Computed values

At the optB88-vdW//r2SCAN+rVV10 level, RuO4 adsorbed on a full inhibitor layer of pivalic acid (bound by tBuCOOH + OH* → C5H9O2* + H2O; 2.8 per nm²) on a-SiO₂ with a surface OH coverage of 4.1 per nm² (1.45 nm² cell) (remark: not checked against measurements; one patch of a glass that a learned potential made; the slab has a lower form) shows a molecular adsorption energy (negative if bound) of -0.68 eV.